We ran r²SCAN + T-matrix and Boltzmann transport on a H dopant on an As site in zinc blende AlAs (1E20 defects/cm3 of charge +2, H relaxes away from the ideal site, phonon scattering by carriers not included) (remark: this method missed its lab check on dopants that give free carriers; the defect's scattering is probably a little low) and found that its average defect scattering rate of 0.5 THz phonons from the force-constant difference alone is 0.088 ns⁻¹, its average defect scattering rate of 1 THz phonons from the force-constant difference alone is 1.9 ns⁻¹, its average defect scattering rate of 1.5 THz phonons from the force-constant difference alone is 22 ns⁻¹, its average defect scattering rate of 2 THz phonons from the force-constant difference alone is 160 ns⁻¹, its average defect scattering rate of 3 THz phonons from the force-constant difference alone is 100 ns⁻¹ and its average defect scattering rate of 4 THz phonons from the force-constant difference alone is 99 ns⁻¹.
When a B dopant on a Sb site in B3 AlSb (charge state -2, free-carrier scattering neglected, defect concentration 1 × 10²⁰ cm⁻³) is calculated with PBEsol (partly with r²SCAN force constants) + T-matrix and Boltzmann transport (remark: the same calculation in r2SCAN missed its lab check on dopants that give free carriers; the defect's scattering is probably a little low), the average defect scattering rate of 0.5 THz phonons from the force-constant difference alone is 0.021 ns⁻¹, the average defect scattering rate of 1 THz phonons from the force-constant difference alone is 0.56 ns⁻¹, the average defect scattering rate of 1.5 THz phonons from the force-constant difference alone is 10 ns⁻¹, the average defect scattering rate of 2 THz phonons from the force-constant difference alone is 68 ns⁻¹ and the average defect scattering rate of 3 THz phonons from the force-constant difference alone is 73 ns⁻¹.
When As on N's site in wurtzite AlN (P63mc) (neutral, 1e20 defects/cm³) is calculated with r²SCAN + T-matrix and Boltzmann transport (remark: this method missed its lab check), the average defect scattering rate of 2 THz phonons from the force-constant difference alone is 0.27 ns⁻¹, the average defect scattering rate of 3 THz phonons from the force-constant difference alone is 1.7 ns⁻¹, the average defect scattering rate of 4 THz phonons from the force-constant difference alone is 7.9 ns⁻¹, the average defect scattering rate of 6 THz phonons from the force-constant difference alone is 140 ns⁻¹, the average defect scattering rate of 8 THz phonons from the force-constant difference alone is 110 ns⁻¹ and the average defect scattering rate of 12 THz phonons from the force-constant difference alone is 84 ns⁻¹.
When a Se dopant on an O site in zincite (ZnO) (neutral defects at 1e20 cm⁻³) is calculated with PBEsol (partly with r²SCAN force constants) + T-matrix and Boltzmann transport (remark: the same calculation in r2SCAN missed its lab check), the average defect scattering rate of 1.5 THz phonons from the force-constant difference alone is 2.9 ns⁻¹, the average defect scattering rate of 2 THz phonons from the force-constant difference alone is 22 ns⁻¹, the average defect scattering rate of 3 THz phonons from the force-constant difference alone is 42 ns⁻¹ and the average defect scattering rate of 4 THz phonons from the force-constant difference alone is 37 ns⁻¹.
When Ag on Si's site in diamond cubic Si (Fd-3m) (charge +1, no free-carrier scattering, 1e20 defects/cm³) is calculated with PBEsol (partly with r²SCAN force constants) + T-matrix and Boltzmann transport (remark: the same calculation in r2SCAN missed its lab check on dopants that give free carriers; rough, as its electronic state depends on the k-points; the force constants are rough; sensitive to a small gap between the defect's levels), the average defect scattering rate of 1 THz phonons from the force-constant difference alone is 2.9 ns⁻¹, the average defect scattering rate of 1.5 THz phonons from the force-constant difference alone is 48 ns⁻¹, the average defect scattering rate of 2 THz phonons from the force-constant difference alone is 290 ns⁻¹, the average defect scattering rate of 3 THz phonons from the force-constant difference alone is 180 ns⁻¹, the average defect scattering rate of 4 THz phonons from the force-constant difference alone is 140 ns⁻¹ and the average defect scattering rate of 6 THz phonons from the force-constant difference alone is 110 ns⁻¹.
When a P dopant on an O site in ZnInGaO4 (R3m) (ordered configuration, Ga3Zn1-coordinated O site, defect charge -1, 1×10²⁰ defects per cm³, scattering by free carriers not included) is calculated with PBEsol (partly with r²SCAN force constants) + T-matrix and Boltzmann transport (remark: the same calculation in r2SCAN missed its lab check on dopants that give free carriers; the defect's scattering is probably a little low; the real, disordered material conducts heat much less well), the average defect scattering rate of 0.5 THz phonons from the force-constant difference alone is 0.12 ns⁻¹, the average defect scattering rate of 1 THz phonons from the force-constant difference alone is 2.8 ns⁻¹, the average defect scattering rate of 1.5 THz phonons from the force-constant difference alone is 40 ns⁻¹, the average defect scattering rate of 2 THz phonons from the force-constant difference alone is 180 ns⁻¹, the average defect scattering rate of 3 THz phonons from the force-constant difference alone is 84 ns⁻¹ and the average defect scattering rate of 4 THz phonons from the force-constant difference alone is 92 ns⁻¹.
We ran PBEsol (partly with r²SCAN force constants) + T-matrix and Boltzmann transport on substitutional Pt in C (Fd-3m) (charge state -1, 3 unpaired electrons, free-carrier scattering neglected, defect concentration 1 × 10²⁰ cm⁻³) (remark: the same calculation in r2SCAN missed its lab check on dopants that give free carriers; leaves out scattering by the defect's spin or reorientation; from a small supercell, whose images affect the defect strongly) and found that its average defect scattering rate of 4 THz phonons from the force-constant difference alone is 0.22 ns⁻¹, its average defect scattering rate of 6 THz phonons from the force-constant difference alone is 1.2 ns⁻¹, its average defect scattering rate of 8 THz phonons from the force-constant difference alone is 4.2 ns⁻¹, its average defect scattering rate of 12 THz phonons from the force-constant difference alone is 55 ns⁻¹, its average defect scattering rate of 16 THz phonons from the force-constant difference alone is 170 ns⁻¹ and its average defect scattering rate of 24 THz phonons from the force-constant difference alone is 110 ns⁻¹.
When a P dopant on a Hf site in baddeleyite-type HfO2 (1E20 defects/cm3 of charge +1, P relaxes away from the ideal site, phonon scattering by carriers not included) is calculated with HSE06 (partly with r²SCAN force constants) + T-matrix and Boltzmann transport (remark: the same calculation in r2SCAN missed its lab check on dopants that give free carriers; the defect's scattering is probably a little low; the host's anharmonic force constants fit less well than usual), the average defect scattering rate of 1.5 THz phonons from the force-constant difference alone is 29 ns⁻¹, the average defect scattering rate of 2 THz phonons from the force-constant difference alone is 110 ns⁻¹, the average defect scattering rate of 3 THz phonons from the force-constant difference alone is 130 ns⁻¹, the average defect scattering rate of 4 THz phonons from the force-constant difference alone is 120 ns⁻¹, the average defect scattering rate of 6 THz phonons from the force-constant difference alone is 130 ns⁻¹ and the average defect scattering rate of 8 THz phonons from the force-constant difference alone is 180 ns⁻¹.
When a Pt dopant on a Ge site in zinc blende GeSi (F-43m) (ordered host, 1×10²⁰ defects per cm³ in charge state 0) is calculated with PBEsol (partly with r²SCAN force constants) + T-matrix and Boltzmann transport (remark: the same calculation in r2SCAN missed its lab check; rough, as its electronic state depends on the k-points; the real, disordered material conducts heat much less well; rough, as an atom is too loosely held to be harmonic; the force constants are rough), the average defect scattering rate of 0.5 THz phonons from the force-constant difference alone is 23 ns⁻¹, the average defect scattering rate of 1 THz phonons from the force-constant difference alone is 110 ns⁻¹, the average defect scattering rate of 1.5 THz phonons from the force-constant difference alone is 38 ns⁻¹, the average defect scattering rate of 2 THz phonons from the force-constant difference alone is 33 ns⁻¹, the average defect scattering rate of 3 THz phonons from the force-constant difference alone is 85 ns⁻¹ and the average defect scattering rate of 4 THz phonons from the force-constant difference alone is 62 ns⁻¹.
When an Al dopant on an In site in wurtzite InN (P63mc) (neutral defects at 1e20 cm⁻³) is calculated with HSE06 (partly with r²SCAN force constants) + T-matrix and Boltzmann transport (remark: the same calculation in r2SCAN missed its lab check), the average defect scattering rate of 0.5 THz phonons from the force-constant difference alone is 0.0054 ns⁻¹, the average defect scattering rate of 1 THz phonons from the force-constant difference alone is 0.088 ns⁻¹, the average defect scattering rate of 1.5 THz phonons from the force-constant difference alone is 0.48 ns⁻¹, the average defect scattering rate of 2 THz phonons from the force-constant difference alone is 1.7 ns⁻¹, the average defect scattering rate of 3 THz phonons from the force-constant difference alone is 21 ns⁻¹ and the average defect scattering rate of 4 THz phonons from the force-constant difference alone is 34 ns⁻¹.
When a P dopant on an O site in β-Ga2O3 (3-fold O site (bonded to 2 tetrahedral Ga), q = -1, off-site P, without phonon–carrier scattering, defect density 1e20 cm⁻³) is calculated with r²SCAN + T-matrix and Boltzmann transport (remark: this method missed its lab check on dopants that give free carriers; the defect's scattering is probably a little low; the longest shear waves are probably too slow), the average defect scattering rate of 1 THz phonons from the force-constant difference alone is 1.5 ns⁻¹.
We ran PBEsol (partly with r²SCAN force constants) + T-matrix and Boltzmann transport on the Zn interstitial in cubic BAs (F-43m) (charge state +2, free-carrier scattering neglected, defect concentration 1 × 10²⁰ cm⁻³) (remark: the same calculation in r2SCAN missed its lab check on dopants that give free carriers) and found that its average defect scattering rate of 1.5 THz phonons from the force-constant difference alone is 0.13 ns⁻¹, its average defect scattering rate of 2 THz phonons from the force-constant difference alone is 0.47 ns⁻¹, its average defect scattering rate of 3 THz phonons from the force-constant difference alone is 3.9 ns⁻¹, its average defect scattering rate of 4 THz phonons from the force-constant difference alone is 31 ns⁻¹, its average defect scattering rate of 6 THz phonons from the force-constant difference alone is 75 ns⁻¹ and its average defect scattering rate of 8 THz phonons from the force-constant difference alone is 65 ns⁻¹.
We ran r²SCAN + T-matrix and Boltzmann transport on the Al interstitial in MgO (Fm-3m) (charge state +3, free-carrier scattering neglected, defect concentration 1 × 10²⁰ cm⁻³) (remark: this method missed its lab check on dopants that give free carriers; the defect's scattering is probably a little low) and found that its average defect scattering rate of 2 THz phonons from the force-constant difference alone is 79 ns⁻¹, its average defect scattering rate of 3 THz phonons from the force-constant difference alone is 370 ns⁻¹, its average defect scattering rate of 4 THz phonons from the force-constant difference alone is 400 ns⁻¹, its average defect scattering rate of 6 THz phonons from the force-constant difference alone is 300 ns⁻¹, its average defect scattering rate of 8 THz phonons from the force-constant difference alone is 250 ns⁻¹ and its average defect scattering rate of 12 THz phonons from the force-constant difference alone is 330 ns⁻¹.
We ran HSE06 (partly with r²SCAN force constants) + T-matrix and Boltzmann transport on the F interstitial in zinc blende SiC (charge state -1, free-carrier scattering neglected, defect concentration 1 × 10²⁰ cm⁻³) (remark: the same calculation in r2SCAN missed its lab check on dopants that give free carriers; the defect's scattering is probably a little low) and found that its average defect scattering rate of 2 THz phonons from the force-constant difference alone is 0.10 ns⁻¹, its average defect scattering rate of 3 THz phonons from the force-constant difference alone is 0.54 ns⁻¹, its average defect scattering rate of 4 THz phonons from the force-constant difference alone is 1.8 ns⁻¹, its average defect scattering rate of 6 THz phonons from the force-constant difference alone is 9.2 ns⁻¹, its average defect scattering rate of 8 THz phonons from the force-constant difference alone is 32 ns⁻¹ and its average defect scattering rate of 12 THz phonons from the force-constant difference alone is 31 ns⁻¹.
We ran r²SCAN + T-matrix and Boltzmann transport on a Ge dopant on a Si site in β-Si3N4 (defect charge -2, off-center Ge resembling an interstitial next to a vacancy, scattering by free carriers excluded, 1e20 defects per cm³) (remark: this method missed its lab check on dopants that give free carriers; the defect's scattering is probably a little low; this method makes the pure crystal's conductivity far too high) and found that its average defect scattering rate of 2 THz phonons from the force-constant difference alone is 0.73 ns⁻¹, its average defect scattering rate of 3 THz phonons from the force-constant difference alone is 10 ns⁻¹, its average defect scattering rate of 4 THz phonons from the force-constant difference alone is 13 ns⁻¹, its average defect scattering rate of 6 THz phonons from the force-constant difference alone is 180 ns⁻¹, its average defect scattering rate of 8 THz phonons from the force-constant difference alone is 160 ns⁻¹ and its average defect scattering rate of 12 THz phonons from the force-constant difference alone is 150 ns⁻¹.
When a Li dopant on a Ga site in wurtzite GaN (P63mc) (charge state -2, free-carrier scattering neglected, defect concentration 1 × 10²⁰ cm⁻³) is calculated with PBEsol (partly with r²SCAN force constants) + T-matrix and Boltzmann transport (remark: the same calculation in r2SCAN missed its lab check on dopants that give free carriers; the defect's scattering is probably a little low), the average defect scattering rate of 1 THz phonons from the force-constant difference alone is 0.066 ns⁻¹, the average defect scattering rate of 1.5 THz phonons from the force-constant difference alone is 0.34 ns⁻¹, the average defect scattering rate of 2 THz phonons from the force-constant difference alone is 1.2 ns⁻¹, the average defect scattering rate of 3 THz phonons from the force-constant difference alone is 11 ns⁻¹, the average defect scattering rate of 4 THz phonons from the force-constant difference alone is 90 ns⁻¹ and the average defect scattering rate of 6 THz phonons from the force-constant difference alone is 67 ns⁻¹.
When the F interstitial in wurtzite BeO (charge state -1, free-carrier scattering neglected, defect concentration 1 × 10²⁰ cm⁻³) is calculated with HSE06 (partly with r²SCAN force constants) + T-matrix and Boltzmann transport (remark: the same calculation in r2SCAN missed its lab check on dopants that give free carriers; the defect's scattering is probably a little low), the average defect scattering rate of 3 THz phonons from the force-constant difference alone is 2.1 ns⁻¹, the average defect scattering rate of 4 THz phonons from the force-constant difference alone is 7.5 ns⁻¹, the average defect scattering rate of 6 THz phonons from the force-constant difference alone is 53 ns⁻¹, the average defect scattering rate of 8 THz phonons from the force-constant difference alone is 180 ns⁻¹, the average defect scattering rate of 12 THz phonons from the force-constant difference alone is 180 ns⁻¹ and the average defect scattering rate of 16 THz phonons from the force-constant difference alone is 190 ns⁻¹.
We ran HSE06 (partly with r²SCAN force constants) + T-matrix and Boltzmann transport on an As dopant on an Al site in alpha-Al2O3 (neutral defects at 1e20 cm⁻³) (remark: the same calculation in r2SCAN missed its lab check) and found that its average defect scattering rate of 2 THz phonons from the force-constant difference alone is 0.55 ns⁻¹, its average defect scattering rate of 3 THz phonons from the force-constant difference alone is 3.0 ns⁻¹, its average defect scattering rate of 4 THz phonons from the force-constant difference alone is 11 ns⁻¹, its average defect scattering rate of 6 THz phonons from the force-constant difference alone is 120 ns⁻¹, its average defect scattering rate of 8 THz phonons from the force-constant difference alone is 160 ns⁻¹ and its average defect scattering rate of 12 THz phonons from the force-constant difference alone is 120 ns⁻¹.
When the H interstitial in zinc blende GaAs (charge state +1, free-carrier scattering neglected, defect concentration 1 × 10²⁰ cm⁻³) is calculated with PBEsol (partly with r²SCAN force constants) + T-matrix and Boltzmann transport (remark: the same calculation in r2SCAN missed its lab check on dopants that give free carriers; the defect's scattering is probably a little low; from a small supercell, whose images affect the defect strongly; rough, as an atom is too loosely held to be harmonic), the average defect scattering rate of 0.5 THz phonons from the force-constant difference alone is 0.14 ns⁻¹, the average defect scattering rate of 1 THz phonons from the force-constant difference alone is 5.4 ns⁻¹, the average defect scattering rate of 1.5 THz phonons from the force-constant difference alone is 100 ns⁻¹, the average defect scattering rate of 2 THz phonons from the force-constant difference alone is 45 ns⁻¹, the average defect scattering rate of 3 THz phonons from the force-constant difference alone is 30 ns⁻¹ and the average defect scattering rate of 4 THz phonons from the force-constant difference alone is 5.6 ns⁻¹.
When a Mg dopant on an In site in cubic In2O3 (C2 site of the In sublattice, net charge +1, 1x10^20 defects per cm^3, ignoring scattering by free electrons and holes) is calculated with r²SCAN + T-matrix and Boltzmann transport (remark: this method missed its lab check on dopants that give free carriers; the defect's scattering is probably a little low), the average defect scattering rate of 0.5 THz phonons from the force-constant difference alone is 0.048 ns⁻¹, the average defect scattering rate of 1 THz phonons from the force-constant difference alone is 0.77 ns⁻¹, the average defect scattering rate of 1.5 THz phonons from the force-constant difference alone is 4.4 ns⁻¹, the average defect scattering rate of 2 THz phonons from the force-constant difference alone is 18 ns⁻¹, the average defect scattering rate of 3 THz phonons from the force-constant difference alone is 65 ns⁻¹ and the average defect scattering rate of 4 THz phonons from the force-constant difference alone is 71 ns⁻¹.
When the Cu interstitial in ZB InP (charge state +1, free-carrier scattering neglected, defect concentration 1 × 10²⁰ cm⁻³) is calculated with HSE06 (partly with r²SCAN force constants) + T-matrix and Boltzmann transport (remark: the same calculation in r2SCAN missed its lab check on dopants that give free carriers; the defect's scattering is probably a little low; rough, as it relaxed to another structure than r2SCAN's; that move may be an artifact of one k-point), the average defect scattering rate of 0.5 THz phonons from the force-constant difference alone is 0.0062 ns⁻¹, the average defect scattering rate of 1 THz phonons from the force-constant difference alone is 0.25 ns⁻¹, the average defect scattering rate of 1.5 THz phonons from the force-constant difference alone is 5.5 ns⁻¹, the average defect scattering rate of 2 THz phonons from the force-constant difference alone is 24 ns⁻¹ and the average defect scattering rate of 3 THz phonons from the force-constant difference alone is 20 ns⁻¹.
When an As dopant on a P site in c-BP (neutral defects at 1e20 cm⁻³) is calculated with HSE06 (partly with r²SCAN force constants) + T-matrix and Boltzmann transport (remark: the same calculation in r2SCAN missed its lab check), the average defect scattering rate of 1.5 THz phonons from the force-constant difference alone is 0.00039 ns⁻¹, the average defect scattering rate of 2 THz phonons from the force-constant difference alone is 0.0013 ns⁻¹, the average defect scattering rate of 3 THz phonons from the force-constant difference alone is 0.0074 ns⁻¹, the average defect scattering rate of 4 THz phonons from the force-constant difference alone is 0.031 ns⁻¹, the average defect scattering rate of 6 THz phonons from the force-constant difference alone is 0.42 ns⁻¹ and the average defect scattering rate of 8 THz phonons from the force-constant difference alone is 3.0 ns⁻¹.
We ran PBEsol (partly with r²SCAN force constants) + T-matrix and Boltzmann transport on P on Sn's site in rutile SnO2 (P42/mnm) (charge +1, no free-carrier scattering, 1e20 defects/cm³) (remark: the same calculation in r2SCAN missed its lab check on dopants that give free carriers; the defect's scattering is probably a little low) and found that its average defect scattering rate of 1.5 THz phonons from the force-constant difference alone is 0.65 ns⁻¹, its average defect scattering rate of 2 THz phonons from the force-constant difference alone is 2.5 ns⁻¹, its average defect scattering rate of 3 THz phonons from the force-constant difference alone is 45 ns⁻¹, its average defect scattering rate of 4 THz phonons from the force-constant difference alone is 59 ns⁻¹, its average defect scattering rate of 6 THz phonons from the force-constant difference alone is 75 ns⁻¹ and its average defect scattering rate of 8 THz phonons from the force-constant difference alone is 120 ns⁻¹.
When substitutional Mg in diamond-cubic Ge (charge state -2, free-carrier scattering neglected, defect concentration 1 × 10²⁰ cm⁻³) is calculated with r²SCAN + T-matrix and Boltzmann transport (remark: this method missed its lab check on dopants that give free carriers), the average defect scattering rate of 0.5 THz phonons from the force-constant difference alone is 0.086 ns⁻¹, the average defect scattering rate of 1 THz phonons from the force-constant difference alone is 1.8 ns⁻¹, the average defect scattering rate of 1.5 THz phonons from the force-constant difference alone is 23 ns⁻¹, the average defect scattering rate of 2 THz phonons from the force-constant difference alone is 160 ns⁻¹, the average defect scattering rate of 3 THz phonons from the force-constant difference alone is 64 ns⁻¹ and the average defect scattering rate of 4 THz phonons from the force-constant difference alone is 9.5 ns⁻¹.